First-principles data

We ran DFT-r2SCAN on RhPtGa2 in P4/mmm and found that its bare plasma frequency ω_pl is 6.71 eV, its rms band velocity at the Fermi level is 9.01 ×10⁵ m/s, its ρ_0λ product is 10.7 ×10⁻¹⁶ Ω m², its plasma frequency along the direction where it is lowest is 5.24 eV, its max. plasma freq. is 8.96 eV and its product of resistivity and electron mean free path along the most favourable axis is 6.38 ×10⁻¹⁶ Ω m².

When Sc₃Ni₈Ge in R3m is calculated with DFT-r2SCAN, the bare plasma frequency ω_pl is 2.47 eV, the rms band velocity at the Fermi level is 2.02 ×10⁵ m/s, the ρ_0λ product is 17.2 ×10⁻¹⁶ Ω m², the plasma frequency along the direction where it is lowest is 2.12 eV, the max. plasma freq. is 2.62 eV and the product of resistivity and electron mean free path along the most favourable axis is 15.2 ×10⁻¹⁶ Ω m².